DFT results

* SrTa2S5O [Cm, no. 8], uniaxial strain ∥ [001]: -1%: TASK calculated bandgap 1.99 eV
* TaTiMo2Si4 [Pm, no. 6]: LDA+SOC calculated bandgap 0.00 eV
* Ag4IClBr2 [I-4, no. 82]: HSE06 hybrid DFT electron effective mass 0.27 mₑ
* NiCoO2 [R-3m], +2.4% biaxial strain in the (0001) plane: rigid-ion Morse (force field) E(ε) − E(0) 6.691 meV atom⁻¹, mean in-plane stress σ∥ (positive = tensile) 3.195 GPa